According to r2SCAN, Co3Ga2V3 in R3m, rhombohedral has a bulk modulus B0 of 186 GPa.
At the HSE06 level, Li2MgO4Zr in I-4m2, tetragonal shows a theoretical E_gap of 4.71 eV.
At the r2SCAN level, ScPdGa in Pnma shows a density of 7.10 g/cm^3, an E_compound − E_competing phases of -45 meV per atom, an E_coh of 4.55 eV/atom and a density of states at the Fermi level of 0.45 per eV per atom.
At the HSE06 level, F6MgSi in R-3, rhombohedral shows a theoretical E_gap of 10.41 eV.
At the r²SCAN+rVV10 level, Ba2AgO2Cl in R-3m shows a cell volume per atom of 25.6 Å³ per atom.
According to r²SCAN+rVV10, AsSc4Te3 (100) in I4/mmm, tetragonal has a work function of 3.17 eV.
At the PBEsol+DMFT at 600 K with a fixed double counting level, PrMn2Si2 in I4/mmm (remark: 4f levels left out; 4f moments left out) shows a magnetic-ion character at the poorer band edge in DMFT, set to 0 if gapless or if a wide band determines the gap of 0.00 % and an average long-lived magnetic moment of the Mn atoms from DMFT of 2.93 μ_B.
At the r2SCAN level, CaGeO3 wollastonite in P-1 shows a formation energy of -2.52 eV/atom. Experiment gives it a formation enthalpy of -1285.3 kJ/mol (triclinic, 298 K).
At the r²SCAN+DMFT at 600 K with a fixed double counting, paramagnetic level, GaMoRu2 in Fm-3m, cubic (double counting: fixed, bands: r2scan, kelvin: 600) shows a charge gap of the paramagnetic DMFT solution of 0.0 eV, an effective mass enhancement from dynamical mean-field theory of 1.26, a Sommerfeld coefficient γ per formula unit from DMFT of 13.4 mJ/(mol K²) and a DMFT local moment μ_loc (instantaneous) of 1.787 μ_B.
At the r2SCAN level, L12 MnPt3 in Pm-3m, cubic shows a density of 17.80 g/cm^3, an E_compound − E_competing phases of -41 meV per atom, an E_coh of 5.58 eV/atom and a density of states at the Fermi level of 0.72 per eV per atom.
At the r2SCAN level, the (11-20) surface of CdZn4S5 in P3m1 shows a surface energy σ of 0.42 J m-2.
At the r²SCAN+U level, Mn2O5Tm in Pbam, orthorhombic shows a bulk modulus B0 of 181 GPa.